Calculated properties

According to r2SCAN, cubic Tl<sub>3</sub>U (space group Pm-3m) has a size of the spin moment per uranium atom with spin-orbit interaction included of 2.57 Bohr magnetons.

At the r²SCAN+rVV10 level, triclinic Os<sub>2</sub>Tl<sub>5</sub>Br<sub>12</sub> (space group P-1) shows a Fermi-level DOS including spin-orbit effects of 0.41 per eV per atom.

At the r²SCAN+rVV10 level, monoclinic AgRhBa<sub>4</sub> (space group C2/c) shows a single-crystal elastic constant C44 of 1.1 GPa, a single-crystal elastic constant C55 of 14.9 GPa, a single-crystal elastic constant C66 of 6.1 GPa, a single-crystal elastic constant C15 of -0.4 GPa, a single-crystal elastic constant C25 of -2.7 GPa and a single-crystal elastic constant C35 of -3.9 GPa.

According to r2SCAN, monoclinic PtLaF<sub>7</sub> (space group P2<sub>1</sub>/c) has a pressure derivative of the band gap of 27.0 meV/GPa, a calculated band-gap deformation potential dE_g/d ln V of -1.02 eV, a calculated slope of the minimum direct gap vs. ln(V/V<sub>0</sub>) of -1.03 eV and a hydrostatic bulk modulus of 37.6 GPa.